Relaxed structures from a DFT study of N on O's site next to a vacancy of O in LaAlO3 (R-3c)

They can include metastable forms and reference structures, such as a clean host or a free molecule. Learned potentials proposed many of the starting structures, and made any amorphous part.

A periodic cell (Al32La32NO94, charge -1), relaxed in DD-r2SCAN (22.6% exact exchange):
159
Lattice="0 0 -13.0462 0 -12.3347 4.3487 -10.6821 6.1673 4.3487" pbc="T T T"
O -1.263 -2.227 -9.822
O -2.819 -0.026 -9.763
O -0.131 -4.658 -9.737
Al -0.001 -3.084 -8.702
Al -2.671 1.541 -8.709
Al -8.007 1.55 -8.698
O -2.541 -6.132 -7.655
O -5.212 -1.507 -7.659
O -7.878 3.12 -7.659
O -1.415 -8.563 -7.579
O -4.087 -8.322 -7.593
La -0.003 -6.167 -7.605
O -4.081 -3.94 -7.578
O -6.741 -3.697 -7.581
O -1.411 -3.701 -7.596
La -2.675 -1.541 -7.62
O -1.4 0.649 -7.641
O -6.75 0.688 -7.578
O -9.42 0.926 -7.596
O -4.076 0.916 -7.606
O -9.422 5.313 -7.579
Al -5.341 -9.243 -6.52
Al -0.008 -9.249 -6.517
Al -8.009 -4.615 -6.52
Al -2.674 -4.626 -6.52
Al -5.333 0.005 -6.522
Al -0.02 -0.018 -6.508
Al -8.01 4.623 -6.528
O -1.272 -10.164 -5.461
O -3.929 -9.924 -5.465
O -6.6 -5.316 -5.475
O -1.256 -5.306 -5.471
O -1.279 -0.975 -5.481
O -9.27 -0.684 -5.462
O -3.931 -0.687 -5.47
O -9.271 3.701 -5.456
O -5.477 -7.74 -5.386
La -2.66 -7.714 -5.428
O -0.13 -7.73 -5.406
O -3.931 -5.554 -5.45
O -8.123 -3.117 -5.364
La -5.344 -3.082 -5.438
O -2.819 -3.131 -5.381
O -6.598 -0.916 -5.444
La -8.006 1.54 -5.435
O -5.484 1.513 -5.395
Al -5.342 -6.17 -4.351
Al -2.673 -1.545 -4.355
Al -0.002 -6.176 -4.345
Al -8.008 -1.541 -4.341
La -5.334 -9.252 -3.256
O -2.53 -9.227 -3.295
O -1.426 -6.77 -3.253
O -10.556 -4.589 -3.309
La -8.02 -4.623 -3.264
O -5.214 -4.591 -3.306
La -2.672 -4.618 -3.261
O -7.884 0.031 -3.305
La -5.335 0.01 -3.27
O -2.528 0.04 -3.32
O -6.746 2.453 -3.251
O -10.55 4.661 -3.325
O -4.087 -7.033 -3.231
O -6.754 -6.782 -3.248
O -6.753 -2.396 -3.219
O -1.416 -2.402 -3.231
O -9.419 -2.166 -3.238
O -4.082 -2.154 -3.245
O -9.423 2.227 -3.226
O -4.083 2.229 -3.224
Al -2.668 -7.701 -2.172
Al -5.343 -3.076 -2.171
Al 0 -3.074 -2.178
Al -8.005 1.539 -2.174
La -2.597 -10.786 -1.096
N -0.084 -10.818 -1.075
O -3.93 -8.622 -1.098
O -6.596 -8.392 -1.126
O -1.273 -8.333 -1.092
La -10.673 -6.162 -1.069
La -5.34 -6.175 -1.085
O -6.607 -3.997 -1.093
O -1.261 -4 -1.102
O -9.281 -3.785 -1.108
O -3.934 -3.757 -1.118
La -8.023 -1.546 -1.079
La -2.66 -1.539 -1.095
O -9.269 0.619 -1.1
O -3.927 0.615 -1.105
O -6.594 0.849 -1.123
La -10.671 3.075 -1.088
La -5.343 3.081 -1.093
O -8.133 -6.202 -1.042
O -2.821 -6.18 -1.049
O -5.477 -1.575 -1.04
O -0.127 -1.581 -1.03
O -8.119 3.028 -1.028
Al -5.336 -9.252 -0.003
Al -8.004 -4.632 -0.007
Al -2.675 -4.619 -0.003
Al -5.342 -0.006 -0.005
Al -8.009 4.616 -0.004
O -5.215 -7.672 1.042
O -2.545 -3.049 1.039
O -10.55 1.576 1.041
O -5.214 1.574 1.041
O -1.416 -9.84 1.135
La -8.025 -7.688 1.086
La -2.668 -7.702 1.083
O -6.753 -5.477 1.119
O -1.416 -5.476 1.119
O -4.085 -5.242 1.101
La -10.661 -3.15 1.138
O -7.922 -3.072 1.063
La -5.35 -3.084 1.098
La -0.004 -3.075 1.083
O -9.424 -0.852 1.121
O -4.093 -0.865 1.114
O -6.759 -0.633 1.091
O -1.422 -0.622 1.084
La -8.014 1.545 1.089
O -6.755 3.778 1.127
O -9.421 4.003 1.096
Al -2.668 -10.787 2.174
Al -5.345 -6.163 2.181
Al -0.002 -6.164 2.176
Al -8.015 -1.528 2.183
Al -2.674 -1.539 2.167
O -1.258 -11.472 3.227
O -9.259 -6.924 3.189
O -3.93 -6.849 3.23
La -8.094 -4.634 3.236
O -3.931 -2.462 3.246
O -6.594 -2.217 3.223
O -6.595 2.171 3.25
O -9.267 2.408 3.228
O -2.814 -9.285 3.321
O -6.596 -7.091 3.253
O -1.264 -7.083 3.253
O -5.458 -4.657 3.309
La -2.676 -4.627 3.261
O -9.254 -2.382 3.287
La -10.676 -0.007 3.261
O -8.122 -0.005 3.297
La -5.343 0 3.262
La -8.018 4.63 3.256
Al -0.002 -12.332 4.342
Al -10.679 -3.082 4.342
Al -5.35 -3.087 4.346
Al -2.676 -7.707 4.352
La -2.669 -10.79 5.434
La -5.353 -6.156 5.428
La -10.67 -6.118 5.38
O -7.907 -6.124 5.375
O -10.559 -1.494 5.402
La -8.02 -1.542 5.433
O -9.408 -3.885 5.52
O -9.266 -5.541 7.603
La -10.68 -3.081 7.605

A periodic cell (Al32La32NO94, charge +1), relaxed in r2SCAN:
159
Lattice="0 0 -13.1111 0 -12.3986 4.3704 -10.7375 6.1993 4.3704" pbc="T T T"
La -2.679 -4.593 -9.84
O -0.136 -4.646 -9.831
O -3.944 -2.433 -9.811
O -1.264 -2.191 -9.84
La -5.38 0.008 -9.818
O -2.814 0.012 -9.846
La -0.013 -0.027 -9.825
O -6.658 2.214 -9.815
O -1.189 -7.181 -9.675
Al -2.704 1.552 -8.741
O -4.095 -4.028 -7.652
O -1.414 -3.733 -7.656
O -1.396 0.675 -7.691
N -3.913 -8.476 -7.601
La -5.357 -6.235 -7.626
O -2.464 -6.218 -7.641
O -5.237 -1.568 -7.626
La -2.692 -1.54 -7.639
O -6.798 0.649 -7.634
O -4.092 0.865 -7.63
O -7.944 3.11 -7.639
La -5.385 3.084 -7.642
O -9.496 5.363 -7.615
Al -2.671 -4.648 -6.553
Al -5.335 -9.303 -6.546
Al -10.728 -0.009 -6.538
Al -5.365 -0.009 -6.541
O -1.329 -10.102 -5.572
O -0.234 -7.741 -5.6
O -3.952 -5.541 -5.45
O -6.633 -5.296 -5.465
O -1.259 -5.259 -5.452
O -8.179 -3.092 -5.474
La -5.365 -3.101 -5.468
O -2.828 -3.088 -5.474
O -1.263 -0.882 -5.458
O -9.279 -0.626 -5.496
O -3.945 -0.649 -5.464
La -2.691 1.539 -5.464
La -8.043 1.562 -5.466
O -5.495 1.554 -5.456
O -9.326 3.768 -5.454
O -4.019 -10.004 -5.383
O -5.524 -7.747 -5.435
La -2.771 -7.749 -5.431
O -9.316 -5.528 -5.432
O -6.616 -0.898 -5.425
Al -5.379 -6.197 -4.36
Al -0.019 -6.196 -4.382
Al -2.697 -1.553 -4.372
Al -8.068 -1.546 -4.377
Al -10.735 3.116 -4.368
O -2.545 -9.31 -3.266
O -4.113 -7.103 -3.262
O -1.419 -6.854 -3.29
O -6.806 -6.843 -3.282
La -8.028 -4.673 -3.298
O -5.252 -4.652 -3.271
La -2.687 -4.649 -3.275
O -10.727 -4.536 -3.319
O -1.427 -2.458 -3.265
O -9.614 -2.195 -3.345
O -4.137 -2.206 -3.306
O -7.939 -0.014 -3.26
La -5.366 0.008 -3.281
O -2.571 -0.014 -3.272
La -0.003 -0.019 -3.287
La -10.699 0.08 -3.276
O -9.462 2.225 -3.265
O -6.789 2.434 -3.295
La -8.044 4.643 -3.271
O -10.599 4.663 -3.282
La -0.015 -9.304 -3.233
O -6.855 -2.467 -3.239
O -4.095 2.219 -3.236
Al -8.06 -7.735 -2.175
Al -2.685 -7.749 -2.187
Al -5.373 -3.103 -2.182
Al -8.042 1.558 -2.177
Al -10.607 -3.147 -2.09
O -0.134 -10.839 -1.119
O -3.937 -8.649 -1.069
O -6.634 -8.398 -1.098
O -1.256 -8.393 -1.105
O -8.193 -6.19 -1.09
La -5.368 -6.201 -1.086
O -2.813 -6.2 -1.092
La -0.001 -6.195 -1.096
O -6.61 -4.002 -1.056
O -1.25 -4.008 -1.052
O -9.279 -3.746 -1.084
O -3.924 -3.733 -1.12
La -2.681 -1.551 -1.097
O -0.122 -1.555 -1.094
La -8.011 -1.515 -1.073
O -5.499 -1.539 -1.107
O -9.317 0.654 -1.075
O -3.946 0.681 -1.059
O -6.629 0.897 -1.101
La -10.732 3.112 -1.082
O -8.172 3.103 -1.09
Al -5.368 -9.296 0.012
Al -8.039 -4.659 0.018
Al -2.691 -4.653 0.006
Al -5.379 -0.01 0.003
Al -0.023 0.01 -0.009
O -1.42 -9.978 1.045
O -4.14 -5.281 1.042
O -5.232 -7.751 1.096
La -2.684 -7.769 1.051
O -6.805 -5.571 1.112
O -9.477 -5.294 1.074
O -7.906 -3.12 1.116
La -5.371 -3.099 1.097
O -2.547 -3.11 1.11
O -9.499 -0.952 1.051
O -4.103 -0.897 1.098
O -6.812 -0.68 1.057
O -1.42 -0.665 1.075
O -10.594 1.535 1.114
O -5.286 1.497 1.132
La -2.774 1.518 1.092
La -8.044 1.562 1.106
O -6.76 3.754 1.101
O -9.469 3.988 1.076
O -1.458 -5.593 1.16
Al -2.666 -10.855 2.185
Al -10.726 -6.192 2.174
Al -5.374 -6.187 2.169
Al -8.058 -1.561 2.179
Al -2.686 -1.544 2.183
Al -10.733 3.091 2.192
O -1.255 -11.538 3.229
O -3.921 -6.793 3.196
La -5.349 -9.308 3.313
O -2.681 -9.293 3.301
O -6.603 -7.097 3.305
O -9.304 -6.845 3.267
La -8.038 -4.653 3.279
O -5.506 -4.633 3.258
O -9.32 -2.444 3.29
O -6.633 -2.184 3.279
O -8.204 0.005 3.251
O -9.317 2.458 3.27
La -8.051 4.641 3.276
Al -2.789 -7.658 4.275
Al -8.038 -7.748 4.371
Al -10.736 -3.106 4.359
Al -5.37 -3.107 4.373
Al -8.068 1.554 4.366
O -6.795 -3.757 5.446
O -9.498 0.898 5.434
O -7.916 -6.213 5.48
O -9.477 -4.012 5.468
O -10.614 -1.566 5.483
La -8.044 -1.548 5.457
La -10.733 3.111 5.457
Al -8.04 -4.658 6.551
La -10.696 -3.144 7.562

A periodic cell (Al32La32NO94, net moment 1 μB), relaxed in r2SCAN:
159
Lattice="0 0 -13.1111 0 -12.3986 4.3704 -10.7375 6.1993 4.3704" pbc="T T T"
O -1.263 -2.216 -9.863
La -0.025 -0.006 -9.86
O -0.147 -4.673 -9.795
O -2.843 -0.017 -9.825
O -6.618 2.18 -9.832
Al -2.683 1.548 -8.753
Al -8.047 1.56 -8.743
O -2.538 -6.167 -7.684
La -2.709 -1.555 -7.662
O -5.234 -1.527 -7.682
O -1.388 0.631 -7.69
O -7.905 3.13 -7.685
O -1.429 -8.628 -7.623
O -4.118 -8.365 -7.643
La -0.002 -6.203 -7.647
O -4.111 -3.979 -7.622
O -6.796 -3.722 -7.644
O -1.419 -3.696 -7.63
O -6.792 0.672 -7.619
O -9.48 0.93 -7.645
O -4.096 0.917 -7.65
La -5.364 3.093 -7.647
O -9.48 5.321 -7.617
Al -2.688 -4.649 -6.552
Al -5.361 0.004 -6.552
Al -8.058 4.649 -6.552
Al -5.372 -9.292 -6.55
Al -0.009 -9.3 -6.545
Al -8.052 -4.641 -6.549
Al -0.076 -0.06 -6.493
O -1.275 -10.217 -5.48
O -3.943 -9.954 -5.486
La -2.677 -7.753 -5.461
O -9.306 -5.571 -5.46
O -3.944 -5.593 -5.474
O -6.629 -5.319 -5.493
O -1.255 -5.316 -5.491
La -5.371 -3.097 -5.463
O -1.282 -1 -5.485
O -6.624 -0.92 -5.459
O -9.312 -0.669 -5.479
O -3.94 -0.669 -5.495
La -8.049 1.543 -5.467
O -9.311 3.708 -5.479
O -5.524 -7.77 -5.42
O -0.139 -7.763 -5.447
O -8.179 -3.122 -5.41
O -2.854 -3.143 -5.416
O -5.518 1.534 -5.439
Al -5.369 -6.199 -4.371
Al -0.001 -6.21 -4.366
Al -8.048 -1.55 -4.361
Al -2.694 -1.561 -4.37
Al -10.734 3.107 -4.375
O -2.534 -9.29 -3.293
O -6.804 -6.798 -3.252
O -1.432 -6.824 -3.281
O -10.596 -4.625 -3.307
La -8.063 -4.643 -3.302
O -5.218 -4.622 -3.316
La -2.684 -4.647 -3.278
O -4.116 -2.158 -3.273
O -7.917 0.019 -3.302
La -5.364 0.009 -3.286
O -2.529 0.025 -3.322
O -6.789 2.463 -3.277
La -8.04 4.622 -3.276
O -10.556 4.724 -3.346
La -0.009 -9.321 -3.224
O -4.117 -7.091 -3.249
O -6.795 -2.435 -3.242
O -1.439 -2.444 -3.244
O -9.467 -2.189 -3.25
O -9.48 2.226 -3.243
O -4.11 2.22 -3.249
Al -2.683 -7.742 -2.183
Al -5.36 -3.09 -2.189
Al -0.001 -3.091 -2.188
Al -8.047 1.544 -2.183
N -0.064 -10.859 -1.145
La -2.63 -10.837 -1.097
O -3.942 -8.664 -1.092
O -6.626 -8.41 -1.122
O -1.269 -8.359 -1.097
La -5.344 -6.221 -1.101
O -2.842 -6.203 -1.071
O -6.607 -4.024 -1.101
O -1.25 -4.025 -1.088
O -9.332 -3.807 -1.067
O -3.933 -3.75 -1.127
O -5.516 -1.575 -1.063
O -0.139 -1.574 -1.054
La -8.064 -1.538 -1.091
La -2.675 -1.548 -1.103
O -9.311 0.623 -1.094
O -3.939 0.62 -1.101
O -6.623 0.873 -1.122
La -10.724 3.066 -1.082
O -8.174 3.057 -1.05
La -5.365 3.095 -1.092
O -8.232 -6.22 -1.011
Al -7.973 -4.623 -0.06
Al -5.361 -9.302 -0.004
Al -2.69 -4.642 -0.004
Al -5.37 -0.009 -0.008
Al -8.049 4.643 -0.008
O -1.426 -9.911 1.106
O -5.239 -7.72 1.06
La -2.679 -7.747 1.092
O -6.861 -5.536 1.141
O -1.443 -5.529 1.126
O -4.142 -5.265 1.082
O -7.978 -3.135 1.091
La -5.362 -3.087 1.109
O -2.552 -3.076 1.062
La -0.004 -3.097 1.086
O -9.481 -0.885 1.121
O -4.121 -0.891 1.114
O -6.806 -0.655 1.079
O -1.429 -0.621 1.092
O -10.594 1.572 1.06
La -8.05 1.551 1.098
O -5.236 1.567 1.063
O -6.804 3.771 1.132
O -9.491 4.036 1.075
Al -2.682 -10.847 2.182
Al -5.381 -6.196 2.193
Al -0.007 -6.197 2.19
Al -8.059 -1.541 2.194
Al -2.691 -1.549 2.178
O -1.254 -11.51 3.248
O -9.282 -6.906 3.177
O -3.937 -6.86 3.245
O -6.62 -2.213 3.238
O -9.303 2.447 3.244
O -2.831 -9.321 3.314
La 0 -9.293 3.271
O -6.612 -7.135 3.287
O -1.26 -7.123 3.28
O -5.5 -4.671 3.308
La -2.688 -4.653 3.278
La -8.107 -4.639 3.305
O -3.945 -2.474 3.273
O -9.29 -2.39 3.321
La -10.729 -0.002 3.284
O -8.172 0.007 3.295
La -5.374 0.002 3.279
La -8.057 4.65 3.274
Al -0.001 -12.396 4.362
Al -2.686 -7.744 4.37
Al -10.729 -3.101 4.355
Al -5.377 -3.103 4.367
La -10.729 -6.154 5.432
O -7.936 -6.168 5.418
O -10.608 -1.517 5.447
La -2.689 -10.841 5.457
La -5.375 -6.192 5.459
O -9.469 -3.937 5.538
La -8.064 -1.542 5.465

A periodic cell (Al32La32NO94, charge -1), relaxed in r2SCAN:
159
Lattice="0 0 -13.1111 0 -12.3986 4.3704 -10.7375 6.1993 4.3704" pbc="T T T"
Al -0.002 -6.196 -10.924
O -1.265 -2.229 -9.871
O -0.146 -4.683 -9.785
O -2.847 -0.027 -9.811
Al -2.685 1.55 -8.753
Al -0.001 -3.1 -8.746
Al -8.048 1.558 -8.741
O -2.54 -6.163 -7.694
O -5.225 -1.514 -7.698
La -2.688 -1.548 -7.658
O -1.409 0.646 -7.681
O -7.905 3.137 -7.698
O -1.428 -8.618 -7.618
O -4.114 -8.353 -7.63
La -0.003 -6.199 -7.643
O -4.109 -3.972 -7.616
O -6.783 -3.704 -7.618
O -1.425 -3.709 -7.632
O -6.79 0.681 -7.616
O -9.474 0.943 -7.632
O -4.101 0.932 -7.642
O -9.476 5.329 -7.618
Al -5.369 -9.291 -6.552
Al -2.688 -4.65 -6.553
Al -8.051 -4.639 -6.552
Al -5.36 0.004 -6.554
Al -8.052 4.646 -6.561
Al -0.009 -9.297 -6.549
Al -0.021 -0.019 -6.54
O -1.275 -10.227 -5.491
O -3.944 -9.964 -5.492
La -2.673 -7.754 -5.455
O -3.945 -5.595 -5.477
O -6.627 -5.331 -5.502
O -1.256 -5.323 -5.498
La -5.371 -3.098 -5.465
O -1.281 -0.989 -5.509
O -6.627 -0.933 -5.473
O -9.313 -0.677 -5.488
O -3.945 -0.68 -5.497
La -8.048 1.547 -5.461
O -9.313 3.708 -5.485
O -5.52 -7.781 -5.412
O -0.144 -7.772 -5.431
O -8.18 -3.133 -5.39
O -2.848 -3.147 -5.407
O -5.525 1.52 -5.421
Al -5.37 -6.202 -4.372
Al -0.002 -6.208 -4.366
Al -2.687 -1.553 -4.376
Al -8.049 -1.549 -4.362
La -5.361 -9.3 -3.272
O -2.53 -9.274 -3.312
O -6.795 -6.805 -3.263
O -1.438 -6.795 -3.268
O -10.597 -4.612 -3.327
La -8.062 -4.647 -3.28
O -5.227 -4.615 -3.322
La -2.686 -4.641 -3.277
O -9.473 -2.166 -3.251
O -4.109 -2.154 -3.26
O -7.91 0.032 -3.322
La -5.362 0.011 -3.286
O -2.528 0.04 -3.337
O -6.788 2.479 -3.266
O -10.593 4.686 -3.343
O -4.114 -7.08 -3.247
O -6.793 -2.42 -3.236
O -1.429 -2.426 -3.248
O -9.479 2.227 -3.242
O -4.111 2.23 -3.24
Al -2.683 -7.741 -2.183
Al -5.371 -3.092 -2.182
Al 0 -3.09 -2.189
Al -8.046 1.547 -2.185
N -0.094 -10.873 -1.084
La -2.609 -10.842 -1.102
O -3.944 -8.678 -1.104
O -6.623 -8.425 -1.133
O -1.273 -8.365 -1.097
La -10.73 -6.194 -1.076
La -5.369 -6.208 -1.09
O -2.85 -6.212 -1.054
O -6.636 -4.028 -1.099
O -1.262 -4.033 -1.109
O -9.327 -3.798 -1.109
O -3.948 -3.765 -1.123
La -8.066 -1.556 -1.083
La -2.674 -1.548 -1.101
O -9.311 0.61 -1.106
O -3.941 0.606 -1.111
O -6.621 0.866 -1.129
La -10.725 3.091 -1.093
La -5.371 3.096 -1.098
O -8.188 -6.235 -1.045
O -5.52 -1.584 -1.045
O -0.142 -1.589 -1.035
O -8.176 3.043 -1.031
Al -5.363 -9.3 -0.003
Al -8.043 -4.656 -0.008
Al -2.689 -4.642 -0.003
Al -5.37 -0.007 -0.005
Al -8.05 4.64 -0.004
O -5.228 -7.711 1.046
O -2.543 -3.065 1.043
O -10.591 1.585 1.045
O -5.227 1.582 1.046
O -1.428 -9.882 1.139
La -8.067 -7.727 1.092
La -2.682 -7.742 1.088
O -6.794 -5.515 1.125
O -1.43 -5.516 1.124
O -4.112 -5.257 1.108
La -10.718 -3.163 1.143
O -7.954 -3.089 1.069
La -5.379 -3.1 1.104
La -0.004 -3.09 1.089
O -9.479 -0.867 1.127
O -4.121 -0.882 1.12
O -6.801 -0.626 1.096
O -1.434 -0.613 1.092
La -8.055 1.553 1.095
O -6.795 3.785 1.132
O -9.476 4.035 1.102
Al -2.682 -10.844 2.185
Al -5.373 -6.195 2.193
Al -8.057 -1.536 2.194
Al -2.688 -1.547 2.178
O -1.258 -11.52 3.244
O -9.301 -6.948 3.206
O -3.944 -6.873 3.247
O -6.621 -2.218 3.238
O -9.31 2.432 3.245
O -2.842 -9.333 3.338
O -6.624 -7.139 3.269
O -1.265 -7.131 3.267
La -8.133 -4.657 3.254
O -5.501 -4.682 3.327
La -2.69 -4.651 3.278
O -3.946 -2.487 3.261
O -9.296 -2.405 3.304
La -10.731 -0.006 3.277
O -8.177 -0.005 3.314
La -5.371 -0.001 3.279
O -6.623 2.171 3.265
La -8.059 4.653 3.272
Al -0.002 -12.396 4.363
Al -2.689 -7.747 4.373
Al -10.733 -3.098 4.363
Al -5.378 -3.103 4.368
O -7.934 -6.156 5.402
La -10.724 -6.149 5.406
O -10.601 -1.502 5.429
La -2.683 -10.845 5.46
La -5.38 -6.188 5.455
O -9.463 -3.917 5.547
La -8.062 -1.549 5.461
O -9.308 -5.581 7.64
La -10.735 -3.097 7.643
